bare Ru(0001), reaction Hf(NO3)4 → HfN4O12* (with its ring open) at a full inhibitor layer of acetic acid (bound by AcOH → C2H3O2* + ½ H2; 7.6 per nm²), 1.57 nm² cell
functional: optB88-vdW//r²SCAN+rVV10
remark: not checked against measurements; a product has no bond to the surface, and might desorb; includes a rearrangement of the surface; the inhibitors move aside, over an unknown barrier
reaction energy (from the separated reactants to the adsorbed products): -2.48 eV